Computed values

| formula | symmetry | case | method | shortest H-O distance [Å] | distance of H from the nearest ideal O site [Å] | length of H's hop [Å] |
|---|---|---|---|---|---|---|
| IrO2 | P42/mnm | H migration by the interstitial mechanism, at the highest saddle for diffusion along [001], H next to 2 O | r²SCAN | 1.21 | 1.44 | 1.70 |